{"formula": "trigonal PdCo", "sg": "P-3m1", "case": "-3% biaxial strain in the (0001) plane", "xc": "PBE", "remark": "not the ground state", "volume per atom [Å³ per atom]": 12.8}
{"formula": "monoclinic NbTiSi4", "sg": "C2/m", "case": "+0.75% biaxial strain in the (001) plane", "xc": "r2SCAN", "volume per atom [Å³ per atom]": 14.7}
{"formula": "NaLi2H3", "sg": "P-3m1", "case": "-1% uniaxial strain along [11-20]", "xc": "PBE", "volume per atom [Å³ per atom]": 10.0}
{"formula": "TaNb2Si6", "sg": "C222", "xc": "PBE", "volume per atom [Å³ per atom]": 14.7}